DFT results

Task: estimate the DFT-HSE06 result for C on O's site in wurtzite ZnO in P63mc (charge 0, spin 1, about C1 symmetry, nucleus: Zn with 3 O at 1.96 to 2.01 Å and 1 C at 2.01 Å, 2.01 Å from the atom with the most spin) (remark: the isotropic part lacks core polarization).
Answer: isotropic ⁶⁷Zn hyperfine coupling a 22.9 MHz and axial ⁶⁷Zn hyperfine coupling b (A∥ = a + 2b) 4.91 MHz

Q: What does DFT-HSE06 give for Zn on Si's site in Si2N2O in Cmc21 (charge +1, spin 3/2, about C1 symmetry, nucleus: Zn with 1 O at 1.81 Å and 3 N at 1.92 to 1.97 Å, part of the defect, 1.97 Å from the atom with the most spin) (remark: not fully relaxed; the isotropic part lacks core polarization)?
A: The isotropic ⁶⁷Zn hyperfine coupling a is -19.4 MHz and the axial ⁶⁷Zn hyperfine coupling b (A∥ = a + 2b) is 1.65 MHz.

Task: estimate the PBEsol on HSE06 geometries result for Rh incorporated on the Ga sublattice (Rh<sub>Ga</sub>) in indium gallium zinc oxide (InGaZnO<sub>4</sub>) in P2/m, no. 10 (Ga and Zn ordered in rows, charge +1, spin 1/2, about Cs symmetry, nucleus: Zn with 4 O at 1.96 to 2.06 Å, 3.42 Å from the atom with the most spin, mean of 2 alike) (remark: the isotropic part lacks core polarization).
Answer: isotropic ⁶⁷Zn hyperfine coupling a 7.90 MHz and axial ⁶⁷Zn hyperfine coupling b (A∥ = a + 2b) 1.52 MHz

Task: estimate the PBEsol on HSE06 geometries result for a complex of a Sb substitutional and a Zn substitutional (Sb<sub>Si</sub>–Zn<sub>Si</sub>) in diamond cubic Si (charge 0, spin 1/2, about Cs symmetry, nucleus: Zn with 3 Si at 2.32 to 2.40 Å and 1 Sb at 2.57 Å, part of the defect, 2.39 Å from the atom with the most spin) (remark: probably depends on the cell's size; the isotropic part lacks core polarization).
Answer: isotropic ⁶⁷Zn hyperfine coupling a -5.01 MHz and axial ⁶⁷Zn hyperfine coupling b (A∥ = a + 2b) 7.16 MHz